DFT results

The reaction O-H* + Mo(NMe2)4 → O-Mo(NMe2)3* + HNMe2 (Mo(NMe2)4 = tetrakis(dimethylamido)molybdenum) on amorphous HfO2 with 6.7×10¹⁴ OH/cm² (10 Pa gas pressure, 1.19 nm² cell) was studied in transition-state theory on HSE06-D3(BJ)//r2SCAN+rVV10 (remark: r2SCAN+rVV10 missed its lab check on sticking probabilities; a spin crossing wasn't calculated; its electronic state is in doubt; one patch of a glass that a learned potential made; the path was followed in a higher electronic state), where its lg(k_rev/s⁻¹), T = 250 °C equals 4.1 and its log10 of the reaction probability at 250 °C equals -0.1.
Within transition-state theory on optB88-vdW//r2SCAN+rVV10, the reaction Ru(acac)3 → C15H20O6Ru* + H* (by C-H scission; Ru(acac)3 = tris(acetylacetonato)ruthenium) at a full inhibitor layer of butanethiol (bound by BuSH → C4H9S* + ½ H2; 5.7 per nm²), less one molecule per cell, on pristine Ru(0001) (10 Pa gas pressure, 1.57 nm² cell) (remark: not checked against measurements; a product has no bond to the surface, and might desorb; with estimated vibrations) is found to have a lg(k_rev/s⁻¹), T = 250 °C of 3.7.
The reaction WOCl4 → WOCl3* + Cl* at a full inhibitor layer of aniline (bound by aniline → C6H6N* + ½ H2; 2.7 per nm²) on pristine W(110) (10 Pa gas pressure, 1.48 nm² cell) was studied in transition-state theory on r2SCAN+rVV10 (remark: not checked against measurements; each molecule is taken to wait as the bound ion; from a constrained structure, not a true saddle; with estimated vibrations), where its lg(k_rev/s⁻¹), T = 400 °C equals 7.7.
The reaction C6H13S* → C6H13* + S* at a full inhibitor layer of hexanethiol (bound by HexSH → C6H13S* + ½ H2; 5.9 per nm²) on pristine Mo(110) (1.54 nm² supercell) was studied in transition-state theory on r2SCAN+rVV10 (remark: this method missed its lab check on layers' densities and losses; the products may lie far above their lowest places; with estimated vibrations), where its lg(k_rev/s⁻¹), T = 250 °C equals 7.6.
Within transition-state theory on rev-vdW-DF2//r2SCAN+rVV10, the reaction C8H20NSi* → CH2* + C7H18NSi* at a full inhibitor layer of butyl(dimethylamino)dimethylsilane (bound by SiMe2(nBu)(NMe2) → SiC8H20N* + ½ H2; 1.3 per nm²) on pristine Cu(111) (1.48 nm² supercell) (remark: r2SCAN+rVV10 missed its lab check on layers' densities and losses; an unconfirmed saddle; other bonds change too; the products may lie far above their lowest places; the saddle may be that of another motion; with estimated vibrations) is found to have a lg(k_rev/s⁻¹), T = 250 °C of 9.1.
The reaction LaCp3 → C15H14La* + H* (by C-H scission, on the surface's metal atoms; LaCp3 = tris(cyclopentadienyl)lanthanum) at a full inhibitor layer of aniline (bound by aniline → C6H6N* + ½ H2; 4.5 per nm²) on bare TiN(100) (1.78 nm² cell, gas at 10 Pa) was studied in transition-state theory on optB88-vdW//r2SCAN+rVV10 (remark: not checked against measurements; other bonds change too; with estimated vibrations), where its lg(k_rev/s⁻¹), T = 250 °C equals 12.7 and its log10 of the reaction probability at 250 °C equals -24.5.